Calculated properties

According to PET-MAD-S 1.6 (machine-learned potential), Hf2TiCN2 (Pm) has a lowest optical-branch frequency at the BZ center (negative for an imaginary mode) of 105.8 cm^-1. According to PBE+D3(BJ), BrClN2Zr2 (Pmm2) ((001) plane strained biaxially by -0.8%) has a cell parameter a of 3.537 Å, a cell parameter along the b axis of 4.083 Å, a c-axis lattice parameter of 8.437 Å, a density ρ of 4.440 g/cc, an average nearest-neighbor distance of 2.311 Å and a shortest bond length from N to its first coordination sphere of 2.128 Å.